Simulation summary

r²SCAN+D3(BJ) predicts that monoclinic GaAs<sub>5</sub> in #9 has an E<sub>f</sub> of 0.03 eV atom⁻¹.
DFT-r2SCAN predicts that rhombohedral ZrSi<sub>6</sub>CGe<sub>6</sub> in #160 has an E<sub>f</sub> of 0.20 eV atom⁻¹.
GAM gives tetragonal AgSbS<sub>2</sub> (silver antimony sulfide) in #99 an E<sub>f</sub> of -0.09 eV atom⁻¹. Experiment gives AgSbS2 (phase not stated) a formation enthalpy of -103 kJ/mol, or -0.267 eV/atom (298 K, EMF).
rVV10 gives VTeS in P2/m (spins ferromagnetic) an E<sub>f</sub> of -0.62 eV atom⁻¹.
vdW-DF2 predicts that rhombohedral COSe in #160 has an E<sub>f</sub> of -0.53 eV atom⁻¹.
DFT-r2SCAN predicts that orthorhombic Pt<sub>5</sub>Au in #65 has an E<sub>f</sub> of 0.04 eV atom⁻¹.
rMS-RPBEl gives tetragonal Au<sub>2</sub>CuSbS<sub>4</sub> in #121 (remark: doubtful: it includes the strain energy of another functional's geometry) an E<sub>f</sub> of 0.14 eV atom⁻¹.
DFT-PBEsol predicts that tetragonal MnFeNi<sub>6</sub> in #123 has an E<sub>f</sub> of -0.09 eV atom⁻¹.
rVV10 gives Ge2H6O2S in Cmcm an E<sub>f</sub> of -0.17 eV atom⁻¹.
optB86b-vdW gives Ni10AlGaAs2 in I4/mmm (remark: doubtful: it includes the strain energy of another functional's geometry) an E<sub>f</sub> of -0.33 eV atom⁻¹.
AM05 predicts that monoclinic Ta<sub>2</sub>Pt<sub>2</sub>SiGe in #6 (remark: doubtful: it includes the strain energy of another functional's geometry) has an E<sub>f</sub> of -0.49 eV atom⁻¹.
OFR2 gives orthorhombic AlNbRu<sub>2</sub>Co<sub>2</sub> in #44 (remark: doubtful: it includes the strain energy of another functional's geometry) an E<sub>f</sub> of -0.13 eV atom⁻¹.
PET-OMAD-S (machine-learned potential) predicts that Ga2Se3S2 in Cm has an E<sub>f</sub> of -0.41 eV atom⁻¹.
DFT-PBEsol gives trigonal Ir<sub>3</sub>PtNi<sub>2</sub> in #156 an E<sub>f</sub> of 0.10 eV atom⁻¹.
r²SCAN+rVV10+SOC gives tetragonal CaPdGa<sub>2</sub>Ge in #107 an E<sub>f</sub> of -0.64 eV atom⁻¹.
DFT-HSE06 gives orthorhombic K<sub>3</sub>NaAg<sub>2</sub>SbBi in #44 an E<sub>f</sub> of -0.41 eV atom⁻¹.